Calculated properties

zinc-blende ZnSe, H dopant on a Se site (HSe), charge +1, H relaxed off the site by r²SCAN → interatomic distance from H to each of its 2 nearest Zn among the neighbours of H and of its original site 1.78 angstrom, longitudinal force constant between H and each of the 2 nearest Zn atoms neighboring it or its starting site 1.8 eV/Å², d(H–Zn) for the 3rd–4th closest Zn atoms among the neighbours of H and of its original site 3.60 angstrom, longitudinal spring constant between hydrogen and its 3rd through 4th nearest zinc atoms among the neighbors of its relaxed and initial positions -0.1 eV/Å²